Compound	Symmetry	Case	Method	Remark	Substitution energy [eV]
Fe2CoAl4	I4/mmm	Ni substituting for Al, 1 in 16	optPBE-vdW	doubtful: it includes the strain energy of another functional's geometry	1.47
Ag3NO3Se	R3c	Br substituting for O, 1 in 12	GAM	doubtful: it includes the strain energy of another functional's geometry	1.16
orthorhombic ZnPdBaSb2	Cmme	P_Sb (4-fold site), 1 in every 12 substituted	r2SCAN+rVV10	doubtful: it includes the strain energy of another functional's geometry	0.29
tetragonal LiCsCl2	P4/nmm	Se_Cl (6-fold site), 1 in every 16 substituted	optB88-vdW	doubtful: it includes the strain energy of another functional's geometry	3.55
delafossite CoPdO2	R-3m	Rh_Pd, 1 in every 7 substituted	vdW-DF3-opt1	doubtful: it includes the strain energy of another functional's geometry	0.17
AuGa5Te8	C2	Sb substituting for Te (site 2 of 4), 1 in 16	PBEsol	-	0.84
triclinic Ag7Pd3	P-1	Zn_Ag (site 3 of 4), 1 in every 21 substituted	HSE06	doubtful: it includes the strain energy of another functional's geometry	-0.75
trigonal Mo3TaSe7Te	P3m1	Br_Te, 1 in every 4 substituted	LDA	doubtful: it includes the strain energy of another functional's geometry	-0.72
monoclinic Al3Ga3P5As	P2	Zn_Al (next to 1 As and 3 P), 1 in every 6 substituted	r²SCAN	-	1.52
hexagonal Cd3SSeTe	P6_3mc	Br_S, 1 in every 6 substituted	PBEsol	-	0.43
triclinic RhY3Si3	P-1	Pt_Rh, 1 in every 4 substituted	r²SCAN	-	-0.30
MgCdZn2Se4	I-42m	Br substituting for Se, 1 in 16	r2SCAN+D4	-	1.33
simple hexagonal graphite (C)	-	N_C, 1 in every 36 substituted	r2SCAN+rVV10	doubtful	0.89
trigonal Al5Ag	P3m1	Au_Ag (site 2 of 2), 1 in every 8 substituted	PBEsol	-	-0.46
trigonal Mo5V3N8	P-3m1	S_N (next to 3 Mo and 3 V), 1 in every 16 substituted	PBEsol	-	1.55
CoWP2	P63/mmc	Al substituting for Co, 1 in 8	MACE-MPA-0 (machine-learned potential)	-	1.37
tetragonal AgSbTe2	I4_1/amd	Pb_Sb, 1 in every 8 substituted	PBEsol	doubtful	-0.42
Zr5Sb3As	P63/mcm	P substituting for Sb, 1 in 12	optPBE-vdW	doubtful: it includes the strain energy of another functional's geometry	-0.48
monoclinic Cu2AgO4	C2/c	F_O, 1 in every 16 substituted	vdW-DF2	doubtful: it includes the strain energy of another functional's geometry	-1.49
tetragonal Al2Co	P4/mmm	Zn_Al, 1 in every 16 substituted	r²SCAN	-	0.40
hexagonal SnSc3N2	P6_3/mmc	P_N, 1 in every 12 substituted	SevenNet-l3i5 (machine-learned potential)	-	1.18
güggenite (Cu2MgO3)	-	C_O (4-fold site), 1 in every 24 substituted	r²SCAN	-	6.18
monoclinic GaFe8Sc3	Cm	Pt_Fe (site 1 of 4), 1 in every 24 substituted	PBEsol	doubtful: it relaxed to a cell whose proportions differ from the given one's by over 8%	-0.90
monoclinic SnPb4S3Se2	Cm	Cl_Se (next to 6 Pb), 1 in every 6 substituted	PET-MAD-S 1.6 (machine-learned potential)	-	-0.52